Q: What does r²SCAN give for Ti2TaB6 (P6/mmm)?
A: The abs. cross section per particle volume (small sphere in water, 400–700 nm) is 15 μm²/μm³ and the abs. cross section per particle volume (small sphere in water, 700–1350 nm) is 6.3 μm²/μm³.

Task: estimate the r²SCAN result for La2Pd3Sn4Ge (P-4m2).
Answer: abs. cross section per particle volume (small sphere in water, 400–700 nm) 17 μm²/μm³ and abs. cross section per particle volume (small sphere in water, 700–1350 nm) 5.7 μm²/μm³

Q: What does r²SCAN give for Sc2PdCuAl4 (Amm2)?
A: The abs. cross section per particle volume (small sphere in water, 400–700 nm) is 16 μm²/μm³ and the abs. cross section per particle volume (small sphere in water, 700–1350 nm) is 4.1 μm²/μm³.

Task: estimate the r²SCAN+U result for NaMn7O12 (Im-3).
Answer: abs. cross section per particle volume (small sphere in water, 400–700 nm) 11 μm²/μm³ and abs. cross section per particle volume (small sphere in water, 700–1350 nm) 13 μm²/μm³

Task: estimate the r²SCAN result for Ta4Ru5Ga (P4/mmm).
Answer: abs. cross section per particle volume (small sphere in water, 400–700 nm) 7.9 μm²/μm³ and abs. cross section per particle volume (small sphere in water, 700–1350 nm) 5.2 μm²/μm³

Task: estimate the r²SCAN result for MgPd2Zn10 (Fmmm).
Answer: abs. cross section per particle volume (small sphere in water, 400–700 nm) 12 μm²/μm³ and abs. cross section per particle volume (small sphere in water, 700–1350 nm) 2.2 μm²/μm³

Q: What does r²SCAN give for Sc3Zr3TiN8 (R-3m)?
A: The abs. cross section per particle volume (small sphere in water, 400–700 nm) is 6.2 μm²/μm³ and the abs. cross section per particle volume (small sphere in water, 700–1350 nm) is 16 μm²/μm³.

Task: estimate the r²SCAN result for ZnAl5 (Cm).
Answer: abs. cross section per particle volume (small sphere in water, 400–700 nm) 1.8 μm²/μm³ and abs. cross section per particle volume (small sphere in water, 700–1350 nm) 0.56 μm²/μm³

Q: What does r²SCAN+rVV10 give for Au2InGaSe4 (I-4)?
A: The abs. cross section per particle volume (small sphere in water, 400–700 nm) is 11 μm²/μm³ and the abs. cross section per particle volume (small sphere in water, 700–1350 nm) is 2.9 μm²/μm³.

Q: What does r²SCAN give for Ba2MgAg6Al (R-3m)?
A: The abs. cross section per particle volume (small sphere in water, 400–700 nm) is 35 μm²/μm³ and the abs. cross section per particle volume (small sphere in water, 700–1350 nm) is 4.7 μm²/μm³.

Task: estimate the r²SCAN result for La5MgAl4 (P4/mmm).
Answer: abs. cross section per particle volume (small sphere in water, 400–700 nm) 14 μm²/μm³ and abs. cross section per particle volume (small sphere in water, 700–1350 nm) 3.5 μm²/μm³

Q: What does r²SCAN give for Ba2InTeO6 (Fm-3m)?
A: The abs. cross section per particle volume (small sphere in water, 400–700 nm) is 7.7 μm²/μm³ and the abs. cross section per particle volume (small sphere in water, 700–1350 nm) is 27 μm²/μm³.